formula; symmetry; case; theory; remark; result
InScN₂; Cmmm; superlattice period 1 + 1; r2SCAN; doubtful; harmonic average of the effective mass of holes over crystal directions 1.854 m_e
CuNaBrI; P3m1; -; r2SCAN+D4; doubtful; harmonic average of the effective mass of holes over crystal directions 0.767 m_e
Mg2HgAs2; P3m1; -; r2SCAN; doubtful: the gap is so narrow that the bands may be inverted; harmonic average of the effective mass of holes over crystal directions 0.222 m_e
In₂SeSH₂; P1; superlattice period 1 + 1; LDA; doubtful: it relaxed to a cell whose proportions differ from the given one's by over 8%; harmonic average of the effective mass of holes over crystal directions 1.019 m_e
Sn₄Ca₂Se₃S₃; P2/m; superlattice period 1 + 1; r2SCAN; -; harmonic average of the effective mass of holes over crystal directions 0.185 m_e
PbSnSb₂O₄ICl; Amm2; superlattice period 1 + 1; PBEsol; doubtful: it relaxed to a cell whose proportions differ from the given one's by over 8%; "harmonic average of the effective mass of holes over crystal directions 1.027 m_e; VRH shear modulus G 22.93 GPa; Young's modulus (Voigt–Reuss–Hill average) 57.46 GPa; frequency of the highest optical mode at Γ in the computed cell 528.1 cm⁻¹; Voigt-Reuss-Hill Poisson ratio ν_VRH 0.253; polycrystalline P-wave velocity 3.227 km s⁻¹"
Al₂Ti₂PtRh₂; P2₁/m; superlattice period 2 + 2; HISS+SOC; -; harmonic average of the effective mass of holes over crystal directions 0.968 m_e
4H-SnS2; P63mc; -; rev-vdW-DF2; -; harmonic average of the effective mass of holes over crystal directions 1.073 m_e